DFT results

LAK on r2SCAN geometries gives an O vacancy holding one H (charge 0; as H on metal; the missing O was bonded to 2 In and 1 Ga; nearest metals Ga at 1.7 Å, In at 2.3 Å, In at 3.3 Å, Ga at 3.5 Å and Zn at 3.7 Å) in a-InGaZnO₄ (cooling rate 270 K/ps) (remark: not checked against measurements; a learned potential made the glass; this form is never the stable one in HSE06) a square root of the second central moment of the full EPR spectrum due to In, Ga and H hyperfine interactions of 757.4 mT, a root-mean-square width of the entire electron spin resonance spectrum arising from indium, gallium and hydrogen hyperfine interactions (neglecting the nucleus that broadens it most) of 8.7 mT and a spin participation number divided by the number of atoms in the cell (N ≈ 170) of 0.024.

ωB97M-V//ωB97X-D3(BJ) gives the unimolecular decomposition TeOF₃⁻ → F + TeOF₂⁻ in vacuum (remark: not checked against measurements) a dissociation energy (T = 0 K) of 4.49 eV.